* WRe₂C₂ in No. 194: r²SCAN bulk modulus 416 GPa
* CrPoAt in No. 11: r2SCAN+rVV10 bulk modulus 24 GPa
* Ta₉Ir₂Cu in No. 165: r²SCAN bulk modulus 236 GPa
* barium oxide (BaO) in No. 215: r²SCAN bulk modulus 22 GPa [measured: BaO (Fm-3m): bulk modulus = 68.5 GPa]
* CdZn₂CrN₄ in No. 82: r²SCAN bulk modulus 156 GPa
* TiRuO4 in Pmn21: r2SCAN+U bulk modulus 246 GPa
* Ti₂WCo₉ in No. 164: r²SCAN bulk modulus 236 GPa
* Ga₄Bi₃As in No. 215: r2SCAN+rVV10 bulk modulus 50 GPa
* Be3P2 in Ia-3: r²SCAN bulk modulus 96 GPa
* YTi3Mo2Fe12 in P-62m: r²SCAN bulk modulus 145 GPa
* CaYMn2O6 in Pmc21: r²SCAN bulk modulus 194 GPa
* K3Ag3As2 in R-3m: r2SCAN+rVV10 bulk modulus 29 GPa